Computed values

Q: What does r2SCAN, with faces that PET-OMat relaxed and DFT didn't give for monoclinic N<sub>4</sub>Nb<sub>2</sub>Y in C2/m?
A: The nanoparticle formation energy at a size of 5 nm, from slabs relaxed only with a machine-learned interatomic potential is -1.257 eV atom⁻¹.